BEEF-vdW on rescaled rev-vdW-DF2 geometries gives Sb substituting for one Al atom in the outermost atomic layer of Al-terminated NiAl(100) (remark: the same calculation in rev-vdW-DF2 missed its lab check on pure metals; run without spin, though it may be magnetic; metastable, as the impurity lies lower away from the site) an energy of segregation from the corresponding site 5.7 Å deep to this site (negative if favorable) of -2.44 eV.